DFT results

Hf(NMe2)4 adsorbed on AlN(0001), with OH on three in four of the top Al atoms and H2O on the rest, intact molecule, surface coverage 1.00 nm^-2 by r²SCAN+rVV10 (remark: the slab has an unscreened polarization field; the surface is metastable, as it has a lower form; at best metastable, as a reacted form is lower in r2SCAN+rVV10) -> shortest bond from adsorbate Hf to surface O 2.41 angstrom, min. d(H···N), H-bond with surface O-H as the donor 1.78 angstrom, largest change in Hf-N bond length on adsorption 0.079 angstrom, largest change in C-N bond length on adsorption 0.016 angstrom